Simulation summary

a-HfOF2, reaction Hf* + 4 F* + HCl(g) → Hf vacancy + HfF3Cl(g) + HF(g) at a top Hf atom (originally bonded to 6 F), cell area 1.39 nm² by RPBE//r²SCAN+rVV10 (remark: r2SCAN+rVV10 missed its lab check on which materials etch; one site of one small amorphous model) => ΔE_rxn per atom removed (overall reaction) 0.97 eV
the gas-phase dissociative electron attachment e⁻ + SnHMe2 → SnMe2⁻ + H by CCSD(T)//ωB97X-D3(BJ) (remark: not checked against measurements) => thermochemical threshold at 0 K 1.16 eV
single In atom on freestanding monolayer 1H-WSe2 with one W and three adjacent Se atoms removed from the upper face by RPBE on r²SCAN+rVV10 geometries (remark: the same calculation in r2SCAN+rVV10 missed its lab check) => Eb at the lowest-energy site, relative to the free atom (positive = bound) 1.69 eV, saddle-point energy for passing through, measured from the free-atom limit -1.08 eV, energy of the lowest-energy site referenced to the adatom on the pristine sheet -1.59 eV, energy at the top of the pass-through path measured from the adatom state on the pristine monolayer -0.98 eV
bare m-HfO2(-111) surface, ordered monolayer of the phosphonic acid C11H25O3P (R-PO(OH)2 → RPO3H* + H*, R = undecyl, H* on a surface anion) by optB88-vdW on rev-vdW-DF2 geometries (remark: this kind of calculation missed its lab check; at one density or more, a proton has passed between the heads, so the equation gives their average form; at one density or more, protons moved, so the layer isn't quite the equation's product) => grafting density that minimizes the energy per molecule (candidates 2.29 and 4.58) 2.29 molecules/nm²
HCl adsorbed on bare rutile-phase TiO2(110), coverage 0.87 per nm², reacted: split into Cl (on Ti) and H (on O), 1 Cl-H bond opened by ωB97M-V//r²SCAN+rVV10 (remark: not checked against measurements; depends on the slab's thickness) => reactive adsorption energy relative to the gas-phase molecule (negative = exothermic) -1.55 eV
gas-phase dissociation Ga(iPr)⁺ → Ga⁺ + iPr by ωB97M-V//ωB97X-D3(BJ) (remark: not checked against measurements) => ΔE of dissociation at 0 K 1.09 eV
cubic copper (Fm-3m), substrate-free layer, 3.1 nm thick, parallel to the (111) plane, 15 atomic layers thick, top surface covered by an ordered hydrogen overlayer at 9 atoms nm⁻², T = 300 K, current ∥ [10-1], from atomic-sphere projections by r²SCAN => fraction of the ballistic conductance carried by the adsorbed H atoms 0.4 %, relative contribution of atomic layer 1 from the top to the ballistic conductance 6.3 %, relative contribution of atomic layer 2 from the top to the ballistic conductance 6.4 %, relative contribution of atomic layer 3 from the top to the ballistic conductance 6.5 %, relative contribution of atomic layer 4 from the top to the ballistic conductance 6.7 %, relative contribution of atomic layer 5 from the top to the ballistic conductance 6.7 %
isolated system of one neutral carbon atom and one neutral rhenium atom, energies in the center-of-mass system, collision at zero impact parameter, lowest state found by scalar-relativistic Hartree-Fock (remark: not checked against measurements) => closest-approach distance at 300 eV 0.643 Å, closest-approach distance at 1000 eV 0.4412 Å, closest-approach distance at 3000 eV 0.2933 Å
CH3CC_ad → CH2CC_ad + H_ad on PtSi (011) (Si-terminated, axes b < a < c) by harmonic transition-state theory on RPBE//rev-vdW-DF2 => log10 of the forward rate constant in s⁻¹ at 200 °C -1.3, log10 of the forward rate constant in s⁻¹ at 300 °C 1.0, log10 of the forward rate constant in s⁻¹ at 400 °C 2.6, log₁₀(k_−1/s⁻¹), reverse step, per site with θ = 1 for each reacting adsorbate, T = 300 °C 1.9
gas-phase reaction Zr(OH) → Zr + OH by ωB97M-V//PBE0-D3(BJ) (remark: not checked against measurements; spin-orbit coupling is treated only roughly; a ground state's spin is unsure) => bond strength as the dissociation enthalpy at T = 298 K 503.7 kJ/mol, Gibbs free energy of reaction at 298 K and 1 bar 470 kJ/mol, Gibbs free energy of reaction at 500 K and 1 bar 447 kJ/mol, Gibbs free energy of reaction at 700 K and 1 bar 424 kJ/mol
quartz (silica) (P3221), N–H complex (N_O–H_i), charge 0, C1 symmetry, local vibrational mode: the 3rd highest of 3, an asymmetric Si-N-Si stretch, in a phonon gap by RPBE at r²SCAN's lattice (remark: its lab check passed, but had no case like this) => harmonic frequency 983 1/cm
unsupported 6-cation-layer slab model of the (100) surface of cubic fluorite CeO2 (Fm-3m), double-sided H2O adsorption, 1 per side per 29 Å² cell by r²SCAN+rVV10 (remark: not checked against measurements) => average cation Bader charge in cation layer 1 from the surface (averaged over both surfaces) 2.37 e, average cation Bader charge in cation layer 2 from the surface (averaged over both surfaces) 2.38 e, average cation Bader charge in cation layer 3 from the surface (averaged over both surfaces) 2.38 e
wurtzite Al0.75Sc0.25N with B on 8.33% of the cation sites, (0001) film at -3% biaxial strain, one quasi-random Al32Sc12B4N48 cell, uniform polarization reversal through the layered hexagonal structure by DFT-LDA (remark: the same calculation in r2SCAN+rVV10 missed its lab check; real films switch at far lower fields) => intrinsic Ec from the steepest slope of the path (forward) 31.3 MV/cm, backward intrinsic coercive field (maximum-slope estimate from the switching path) 32.6 MV/cm
bare TiN(100) substrate compared with an amorphous Si3N4 substrate exposing 4.3 NH2 and 4.3 NH sites per nm², initial uptake of (2,4-dimethylpentadienyl)(ethylcyclopentadienyl)ruthenium after the inhibitor acetic acid (100 Pa; a layer with a one-molecule gap in each cell wherever it stays), precursor partial pressure 10 Pa by transition-state theory on rev-vdW-DF2//r²SCAN+rVV10 (no better than guessing on published processes) (remark: this method missed its lab check on sticking probabilities; first steps on ideal surfaces, not a film's selectivity; one patch of a glass that a learned potential made; the slab has a lower form; this approach missed its lab check on selectivity; uptake on Si3N4 is rough; uptake on TiN(100) is rough) => log₁₀ of the uptake-rate ratio of TiN(100) to Si3N4 at 150 °C -2.1, log₁₀ of the uptake-rate ratio of TiN(100) to Si3N4 at 250 °C -1.5, log₁₀ of the uptake-rate ratio of TiN(100) to Si3N4 at 350 °C -1.1
surface decomposition of CH3CHC* to CH2CHC* + H* on the Si termination of tetragonal-phase MoSi2(112) by r²SCAN+rVV10//rev-vdW-DF2 (remark: not checked against measurements; the surface itself rearranges) => reaction energy E_rxn, non-interacting separate adsorbates -0.64 eV
the aqueous equilibrium [CrO2(O2)(H2O)] + H2O2 ⇌ [CrO(O2)2(H2O)] + H2O, ligand, in any protonation state: peroxide by PBE0-D3(BJ)/SMD//B3LYP-D4 with no outer waters (remark: not checked against measurements, and ωB97M-V/SMD's mean absolute error on binding constants is 8.1 log units) => log Keq at 25 °C 5.7
reaction ZnH(SiH3)(g) + e⁻ → ZnH⁺(g) + SiH3(g) + 2e⁻ by ωB97M-V//ωB97X-D3(BJ) (remark: not checked against measurements) => thermochemical threshold at 0 K 10.80 eV
bare Co(0001) slab, MoO2Cl2 adsorbed on a full inhibitor layer of acetic acid (bound by AcOH → C2H3O2* + ½ H2; 6.8 per nm²), less one molecule per cell,, supercell area of 1.47 nm² by rev-vdW-DF2//r²SCAN+rVV10 (remark: not checked against measurements; the inhibitors move aside, over an unknown barrier) => adsorption energy for molecular (undissociated) adsorption, negative if favourable -1.24 eV
gas-phase electron-impact dissociative ionization PBr + e⁻ → P⁺ + Br + 2e⁻ by B2GP-PLYP-D3(BJ)//ωB97X-D3(BJ) (remark: not checked against measurements) => thermochemical threshold at 0 K 13.04 eV
gaseous TaF, name: tantalum monofluoride by CCSD(T)//ωB97X-D3(BJ) (remark: not checked against measurements; includes a large, rough spin-orbit shift; spin-contaminated) => first vertical ionization energy 7.75 eV, adiabatic ionization energy 7.72 eV, vertical electron affinity 0.48 eV, adiabatic electron affinity 0.57 eV
wurtzite-structure Al0.75Sc0.25N with 6.25% anion-site occupancy by oxygen and 2.08% charge-compensating metal-site vacancies, (0001) film, -2% biaxial strain, one Al35Sc12N45O3 SQS, single-domain by DFT-LDA (remark: not checked against measurements) => e33 1.72 C/m2, e31 -0.79 C/m2, e15 -0.43 C/m2, piezoelectric stress constant e31,f of a clamped thin film -1.58 C/m2
reaction iPr-dad* → CH3CH(CH3)NCHCNCH(CH3)CH3* + H* on Si-terminated NiSi2(111), iPr-dad: 1,4-diisopropyl-1,4-diazabutadiene by harmonic transition-state theory on RPBE//rev-vdW-DF2 => log10 of the forward rate constant in s⁻¹ at 200 °C 0.6, log10 of the forward rate constant in s⁻¹ at 300 °C 2.7, log10 of the forward rate constant in s⁻¹ at 400 °C 4.3, log₁₀(k_−1/s⁻¹), reverse step, per site with θ = 1 for each reacting adsorbate, T = 300 °C 7.4, reactive sticking coefficient at 300 °C (log10) -9.4
AlCl2⁻ + SiH3⁺ ion-pair channel of gas-phase Al(SiH3)Cl2 under electron impact by PBE0-D3(BJ)//ωB97X-D3(BJ) (remark: not checked against measurements) => thermochemical threshold at 0 K 8.91 eV
Mo(CH3C(CH2)(CH3)N)((CH3)3CN)(N(CH3)2)2 adsorbed on Mo(110) by rev-vdW-DF2 (remark: some starts fell apart, so it may be short-lived) => net charge of the adsorbed species by Bader analysis -2.16 e, ΔWF on adsorption, 1.75 nm² per adsorbate -1.30 eV, highest harmonic vibrational frequency of the adsorbate 3071 1/cm
gaseous Se(SH)2, name: bis(sulfanyl)selenium by ωB97M-V//ωB97X-D3(BJ) => Se 4p AO contribution to the ionized MO (vertical ionization) 85 %, S 3p AO contribution to the ionized MO (vertical ionization) 6 %, H 1s AO contribution to the ionized MO (vertical ionization) 6 %, root-mean-square orbital radius r_rms of the electron removed by vertical ionization 1.6 Å
gas-phase dissociative ionization e⁻ + TiF2(NMe2)2 → TiF2(NMe2) + NMe2⁺ + 2 e⁻ by PBE0-D3(BJ)//ωB97X-D3(BJ) (remark: not checked against measurements; a ground state's spin is unsure; the ion is taken intact, though it has a lower isomer) => thermochemical threshold at 0 K 11.73 eV
amorphous InGaZnO_x (In/Ga/Zn molar ratio 2/1/1), Zn atom (bonded to 5 O at 1.96 to 2.31 Å), pristine structure from quench run 7 by HSE06 on r²SCAN geometries (remark: such values missed their lab check; a learned potential made the glass) => zinc-67 quadrupolar coupling C_Q -21.9 MHz
gaseous CFClBr2⁻, doublet, anion of: dibromochlorofluoromethane by ωB97X-D3(BJ) => Hirshfeld spin population on the F atom 0.04, Hirshfeld spin population on the Cl atom 0.08, lowest integrated spin density on a single Br atom (Hirshfeld partitioning) 0.10, highest Hirshfeld spin population among the bromine atoms 0.33
N on O's site in amorphous In-Ga oxide (In:Ga = 1:1), at an O site originally bonded to Ga at 1.81 Å, In at 2.05 Å, In at 2.21 Å by HSE (remark: a learned potential made the glass; not checked against measurements, and a related check on crystals missed; a single hole may be bound too weakly; one site in one model) => charge-state transition level (0/1+) under the CBM 0.67 eV, charge-state transition level (1-/0) under the CBM 0.89 eV, charge-state transition level (0/1+) referenced to the VBM 1.92 eV, charge-state transition level (1-/0) referenced to the VBM 1.70 eV
Cl-covered Si(001)-2×1, strained by +3.0% in its plane, reaction SiH4(g) + Cl* → H* + SiH3Cl(g) (exchange with a surface group; the two bonds swap partners) at a surface Si atom, 2.51 nm² cell by RPBE//r²SCAN+rVV10 (remark: not checked against measurements) => adsorption energy before reaction, E(adsorbed) − E(separated) 0.08 eV, reaction energy ΔE, separated reactants → separated products -0.14 eV, E(adsorbed products) − E(separated reactants), before desorption 0.65 eV, ΔE_des of the gaseous product -0.79 eV
amorphous InGaZnO_x (In/Ga/Zn molar ratio 2/1/2), O atom (bonded to 1 In, 1 Ga and 2 Zn; 3.99 Å from the defect) at interstitial H (charge -1; as H on metal; nearest metals Ga at 1.6 Å, Ga at 2.1 Å, Zn at 2.9 Å, Ga at 3.2 Å and Ga at 3.2 Å) by LAK on r²SCAN geometries (remark: such values missed their lab check; a learned potential made the glass; usually not the lowest form at this charge) => ¹⁷O QCC (C_Q) 2.94 MHz
HF attack on a Si(OH)3-GeH3 cluster representing SiGe with Si–Ge bond rupture in aqueous medium, microsolvated by 3 extra waters, 1 mol/L etchant, associative route by ωB97M-V/C-PCM//B3LYP-D4 (remark: this method missed its lab check; the change with temperature is unreliable; ωB97M-V's barriers for Ge and SiGe are far above those from measured etch rates) => log10(k_Eyring/s⁻¹) per bond at 80 °C with 1 mol/L etchant 1.9